DFT results

| formula | space group | system | method | remark | result |
|---|---|---|---|---|---|
| rhombohedral CdOSc2 | #160 | same cell size and shape as MgSc2O | GGA-PBEsol | - | product of resistivity and electron mean free path in the ab plane 13.97 10⁻¹⁶ Ω m²; out-of-plane (c-axis) ρλ product 37.24 10⁻¹⁶ Ω m² |
| monoclinic Al2BGaSb4 | #6 | - | GGA-PBEsol | - | mean atomic volume 25.8 Å³/atom |
| tetragonal B4N5Sc | #119 | same cell size and shape as AlB4N5 | SG4 | - | density of states within about 0.2 eV of the Fermi energy 0.106 states/eV per atom |
| orthorhombic ClI3Rb2Zn | #71 | - | DD-r²SCANH | - | computed energy gap 3.73 eV |
| orthorhombic AsGeMgP | #24 | same cell size and shape as MgSnPAs | LDA | - | computed smallest valence-to-conduction band gap at the same k-point 0.626 eV |
| monoclinic BrC2LiN2 | #12 | - | GGA-PBEsol | doubtful | cell parameter along the b axis 3.967 Å; lattice angle β of the conventional cell 92.12 degrees |
| hexagonal LiNOTi | #187 | - | GGA-PBEsol | - | formation energy per atom -2.02 eV atom⁻¹ |
| trigonal HgMg2PbTe4 | #156 | - | HSE | without LO-TO splitting | maximum zone-center phonon frequency (no LO-TO splitting) 249 cm⁻¹ |